According to HSE06 at r²SCAN's lattice, the F_C-V_C associate in 4H-SiC (P63mc) (4H polytype, charge +3, C1 symmetry, atom: the defect's F, with 2 Si as neighbours) has a highest local vibrational mode (LVM) frequency with only this atom allowed to move of 315 cm⁻¹.
According to r2SCAN, the B_Si-B_Si associate in low quartz (SiO2) (charge -1, C1 symmetry, atom: the defect's B with the shorter distance to its nearest O, with 4 O as neighbours) has a highest local vibrational mode (LVM) frequency with only this atom allowed to move of 923 cm⁻¹, an Einstein-oscillator wavenumber ν̃_E for one atom vibrating along its second-stiffest axis in an otherwise rigid lattice of 836 cm⁻¹ and a lowest vibrational wavenumber from the single-atom partial Hessian (all other atoms frozen) of 602 cm⁻¹.
At the r2SCAN level, the Sb_Si-C_i associate in diamond cubic Si (Fd-3m) (charge +1, Cs symmetry, atom: the defect's C, with 3 Si as neighbours) shows a highest local vibrational mode (LVM) frequency with only this atom allowed to move of 895 cm⁻¹, an Einstein-oscillator wavenumber ν̃_E for one atom vibrating along its second-stiffest axis in an otherwise rigid lattice of 835 cm⁻¹ and a lowest vibrational wavenumber from the single-atom partial Hessian (all other atoms frozen) of 185 cm⁻¹.
At the r2SCAN level, the N_i-N_i associate in monoclinic HfO2 (charge -2, at a 3-fold site of O, C1 symmetry, atom: one of the defect's two N, with 1 N and 3 Hf as neighbours) shows a highest local vibrational mode (LVM) frequency with only this atom allowed to move of 1142 cm⁻¹, an Einstein-oscillator wavenumber ν̃_E for one atom vibrating along its second-stiffest axis in an otherwise rigid lattice of 678 cm⁻¹ and a lowest vibrational wavenumber from the single-atom partial Hessian (all other atoms frozen) of 494 cm⁻¹.
At the HSE06 at r²SCAN's lattice level, interstitial Si in β-Si3N4 (P63/m) (charge +1, S6 symmetry, atom: the defect's Si, with 6 N and 6 Si as neighbours) shows a highest local vibrational mode (LVM) frequency with only this atom allowed to move of 217 cm⁻¹.
At the r2SCAN level, the P_Ge-H_i associate in zinc-blende SiGe (an ordered alloy, charge 0, C3v symmetry, atom: the defect's P, with 3 Si as neighbours) shows a highest local vibrational mode (LVM) frequency with only this atom allowed to move of 324 cm⁻¹, an Einstein-oscillator wavenumber ν̃_E for one atom vibrating along its second-stiffest axis in an otherwise rigid lattice of 324 cm⁻¹ and a lowest vibrational wavenumber from the single-atom partial Hessian (all other atoms frozen) of 243 cm⁻¹.
According to r2SCAN, the N_Ge-P_Ge associate in Ge-I (at the measured lattice, charge 0, C3v symmetry, atom: the defect's P, with 3 Ge as neighbours) has a highest local vibrational mode (LVM) frequency with only this atom allowed to move of 307 cm⁻¹, an Einstein-oscillator wavenumber ν̃_E for one atom vibrating along its second-stiffest axis in an otherwise rigid lattice of 307 cm⁻¹ and a lowest vibrational wavenumber from the single-atom partial Hessian (all other atoms frozen) of 237 cm⁻¹.
According to r2SCAN, the C_O-H_i associate in α-Al2O3 (R-3c) (charge +1, C1 symmetry, atom: the defect's H, with 1 C and 2 Al as neighbours) has a highest local vibrational mode (LVM) frequency with only this atom allowed to move of 3093 cm⁻¹, an Einstein-oscillator wavenumber ν̃_E for one atom vibrating along its second-stiffest axis in an otherwise rigid lattice of 1200 cm⁻¹ and a lowest vibrational wavenumber from the single-atom partial Hessian (all other atoms frozen) of 1053 cm⁻¹.